Calculations on C2H4 on Al-terminated D0₂₃-ZrAl3(110) with rev-vdW-DF2 yield a change in zero-point energy upon adsorption of 0.03 eV, a net Bader charge of the adsorbate of -1.35 e, a work function change upon adsorption at one adsorbate per 1.47 nm² of 0.16 eV and a highest-frequency harmonic mode of the adsorbate of 2955 cm-1.
With r2SCAN+rVV10, we obtain for (Mg_Al, V_N) defect pair at the 180° domain wall parallel to (11-20) in hexagonal wurtzite AlN (armchair IDB, pair at (0.333, 0.667, 0) and (-0.333, 0.333, 0) of nonpolar parent cell, total charge +2, DW area 107 Å²/pair) (remark: not checked against measurements; uncorrected for its images' field, which can attract the wall) a defect–domain-wall binding energy (positive = attractive) of 0.321 eV and an unsigned energy difference of the defect between the two domains of 0.000 eV.
With HSE06 ΔSCF on r2SCAN+rVV10 geometries, we obtain for a surface O atom (bonded to 3 Mg, and to Ti of the adsorbate; 0.1 Å above the adsorbate-free surface's top heavy atom) beside the adsorbed product of the step O-H* + TiCl4 → O-TiCl3* + HCl on hydroxylated MgO(111) surface with 13.1 bridging OH groups per nm² (coverage = 1.09/nm2) (remark: its lab check passed, but had no case like this; the product may have lower forms) an O 1s binding energy (referenced to the vacuum level of the adsorbate-free surface, calibrated to one measured line) of 532.81 eV and a XPS chemical shift of O 1s from the substrate component of 0.73 eV.
Calculations on the reaction O-H* + WF6 → O-WF5* + HF (first ligand exchange) on α-quartz SiO2(10-10) with 7.6 vicinal silanols per nm² (1.31 nm² cell) with RPBE//r2SCAN+rVV10 (remark: not checked against measurements) yield an adsorption energy of the reactant before it reacts (negative values mean binding) of 0.25 eV, a reaction energy ΔE, separated reactants → separated products of 0.69 eV, a product-complex energy relative to the separated reactants (products adsorbed, not yet desorbed) of 1.34 eV and a product desorption energy of -0.65 eV.